Calculated properties

Calculations on a Ga atom (bonded to 4 O; 3.32 Å from the defect) at interstitial H (charge +1; as a hydroxyl; nearest metals Ga at 2.5 Å, In at 2.7 Å, In at 2.7 Å, In at 2.8 Å and Zn at 3.1 Å) in amorphous InGaZnO4 of low density (5.53 g/cm³) with r2SCAN (remark: such values missed their lab check; a learned potential made the glass; the sign means little, as η is near 1) yield a nuclear quadrupole coupling constant C_Q of ⁷¹Ga of 16.4 MHz and an electric field gradient asymmetry parameter of 0.95. With PBE0-D3(BJ), we obtain for the gas-phase reaction ZnCl2(NH3) → ZnCl2 + NH3 a reactant Zn-N distance to the leaving group of 2.110 Å, a sum of Wiberg-Mayer bond orders to the leaving ligand of 0.20, a relaxed force constant of the bond that breaks of 83 N/m, a total Bader charge of the departing ligand in the reactant complex of 0.14 e and an unrelaxed electronic dissociation energy of 118 kJ/mol. Calculations on the reaction MoO2Cl2 → MoO2Cl* + Cl* at a full inhibitor layer of methanethiol (bound by MeSH → CH3S* + ½ H2; 7.8 per nm²) on bare Mo(110) (1.54 nm² cell) with rev-vdW-DF2//r2SCAN+rVV10 (remark: not checked against measurements; an inhibitor lifts off the surface, over an unknown barrier; an unconfirmed saddle; includes a rearrangement of the surface; the inhibitors move aside, over an unknown barrier) yield a saddle-point energy relative to the isolated reactants of -0.08 eV. Calculations on Sn5 supported on H-capped Si(111), with a single H atom per top-layer Si atom (lowest form found, unreacted with the surface) with PBEsol (remark: the same calculation in r2SCAN+rVV10 missed its lab check; rests on an intact structure that is metastable against reacting with the surface) yield a per-atom dissociation energy of the supported cluster into isolated adatoms of 1.77 eV, a single-atom removal energy, referenced to an isolated adatom on the surface of 2.52 eV and a binding energy relative to separate adsorbed clusters of 3 and 2 atoms (positive if bound) of 3.06 eV.